Calculated properties

Task: estimate the r²SCAN result for ZrBe5 (P6/mmm) (no spin).
Answer: E_form -0.26 eV atom⁻¹

Task: estimate the r2SCAN+rVV10 result for RbNaPb2Se3 (C2).
Answer: E_form -0.86 eV atom⁻¹

Task: estimate the HSE result for strontium hafnate (SrHfO3) (No. 167).
Answer: E_form -3.45 eV atom⁻¹
Experiment gives SrHfO3 (monoclinic) a formation enthalpy of -1827 kJ/mol.

Task: estimate the r2SCAN+U result for MnReO4 (manganese rhenium oxide) (No. 12).
Answer: E_form -1.94 eV atom⁻¹